DFT results

## bare TiN(100) surface, MoO2Cl2 adsorbed on a full inhibitor layer of 3-hexyne (bound by hexyne → C6H9* + ½ H2; 2.8 per nm²), less one molecule per cell,, supercell area 1.78 nm², p_gas = 10 Pa
transition-state theory on optB88-vdW//r2SCAN+rVV10 results
remark: not checked against measurements; its electronic state is in doubt; with estimated vibrations
log10 of the equilibrium fractional coverage by the intact molecule, ignoring reactions (400 °C): 0.0

## bare copper(111), RuO4 adsorbed on a full inhibitor layer of pivalic acid (bound by tBuCOOH → C5H9O2* + ½ H2; 3.4 per nm²), less one molecule per cell,, supercell area 1.48 nm², p_gas = 10 Pa
transition-state theory on r2SCAN+rVV10 results
remark: not checked against measurements; the inhibitors move aside, over an unknown barrier; with estimated vibrations
log10 of the equilibrium fractional coverage by the intact molecule, ignoring reactions (250 °C): 0.0

## bare ruthenium(0001), methoxo(methyl)bis(methylcyclopentadienyl)hafnium adsorbed on a full inhibitor layer of butanethiol (bound by BuSH → C4H9S* + ½ H2; 5.7 per nm²), less one molecule per cell,, supercell area 1.57 nm², p_gas = 10 Pa
transition-state theory on optB88-vdW//r2SCAN+rVV10 results
remark: not checked against measurements; with estimated vibrations
log10 of the equilibrium fractional coverage by the intact molecule, ignoring reactions (250 °C): -6.1

## bare tungsten(110), bis(cyclopentadienyl)dimethylhafnium adsorbed on a full inhibitor layer of 3-hexyne (bound by hexyne → C6H9* + ½ H2; 3.4 per nm²), less one molecule per cell,, supercell area 1.48 nm², p_gas = 10 Pa
transition-state theory on rev-vdW-DF2//r2SCAN+rVV10 results
remark: not checked against measurements; with estimated vibrations
log10 of the equilibrium fractional coverage by the intact molecule, ignoring reactions (250 °C): -8.3

## bare molybdenum(110), Mo(CO)6 adsorbed on a full inhibitor layer of butanethiol (bound by BuSH → C4H9S* + ½ H2; 5.9 per nm²), less one molecule per cell,, supercell area 1.54 nm², p_gas = 10 Pa
transition-state theory on rev-vdW-DF2//r2SCAN+rVV10 results
remark: not checked against measurements; with estimated vibrations
log10 of the equilibrium fractional coverage by the intact molecule, ignoring reactions (250 °C): -10.8

## amorphous Si3N4 with 4.3 NH2 and 4.3 NH per nm², tris(dimethylamino)(methyl)silane adsorbed, 1.16 nm² cell, gas at 10 Pa
transition-state theory on HSE06-D3(BJ)//r2SCAN+rVV10 results
remark: not checked against measurements; one patch of a glass that a learned potential made; the slab has a lower form
log10 of the equilibrium fractional coverage by the intact molecule, ignoring reactions (250 °C): -6.8

## amorphous SiO₂ surface bearing 4.1 OH groups per nm², MoOF4 adsorbed on a full inhibitor layer of (dimethylamino)trimethylsilane (bound by SiMe3(NMe2) + H* → SiC3H9* + C2H7N; 2.8 per nm²), less one molecule per cell,, supercell area 1.45 nm², p_gas = 10 Pa
transition-state theory on optB88-vdW//r2SCAN+rVV10 results
remark: not checked against measurements; one patch of a glass that a learned potential made; the slab has a lower form; with estimated vibrations
log10 of the equilibrium fractional coverage by the intact molecule, ignoring reactions (400 °C): -7.0

## amorphous Al₂O₃ surface bearing 7.2 OH groups per nm², bis(ethylcyclopentadienyl)ruthenium adsorbed on a full inhibitor layer of acetic acid (bound by AcOH + OH* → C2H3O2* + H2O; 5.4 per nm²), less one molecule per cell,, supercell area 1.11 nm², p_gas = 10 Pa
transition-state theory on HSE06-D3(BJ)//r2SCAN+rVV10 results
remark: not checked against measurements; one patch of a glass that a learned potential made; the reference layer relaxed to a lower form; the slab has a lower form; with estimated vibrations
log10 of the equilibrium fractional coverage by the intact molecule, ignoring reactions (250 °C): -6.1

## amorphous HfO₂ surface bearing 6.7 OH groups per nm², dimethylbis(methylcyclopentadienyl)hafnium adsorbed on a full inhibitor layer of bis(dimethylamino)dimethylsilane (bound by SiMe2(NMe2)2 + H* → SiC4H12N* + C2H7N; 1.7 per nm²), less one molecule per cell,, supercell area 1.19 nm², p_gas = 10 Pa
transition-state theory on rev-vdW-DF2//r2SCAN+rVV10 results
remark: not checked against measurements; one patch of a glass that a learned potential made; with estimated vibrations
log10 of the equilibrium fractional coverage by the intact molecule, ignoring reactions (250 °C): -4.3

## hydroxylated m-ZrO₂(1̄11) with 4.5 bridging OH/nm², dichlorobis(cyclopentadienyl)hafnium adsorbed, supercell area 1.33 nm², p_gas = 10 Pa
transition-state theory on rev-vdW-DF2//r2SCAN+rVV10 results
remark: not checked against measurements; includes a rearrangement of the surface
log10 of the equilibrium fractional coverage by the intact molecule, ignoring reactions (250 °C): -2.2